First-principles data

1. cubic Rb2KCoH6 [Fm-3m, #225], substitutional cesium on the rubidium site (Cs_Rb), 1 in 8: HSE06 (remark: doubtful: it includes the strain energy of another functional's geometry) substitution energy 0.11 eV
2. D019 MoCo3, substitutional tungsten on the cobalt site (W_Co), 1 in 18: r2SCAN+rVV10 (remark: doubtful: it includes the strain energy of another functional's geometry) substitution energy 0.92 eV
3. rhombohedral CdCN2 [R-3m, #166], substitutional molybdenum on the cadmium site (Mo_Cd), 1 in 8: PET-OMat-S (machine-learned potential) substitution energy 0.89 eV